Calculated properties

Within r²SCAN+rVV10, a surface Si atom (bonded to 3 N, and to O of the adsorbate; 0.2 Å below the adsorbate-free surface's top heavy atom) beside intact adsorbed CO on bare β-Si3N4(0001) (coverage 0.67 per nm²) (remark: the surface is metastable, as it has a lower form) is found to have a smallest bonded Si–N distance of 1.70 Å, a largest bond length d(Si–N) of 1.76 Å and a Si–O(ads) bond length of 1.80 Å.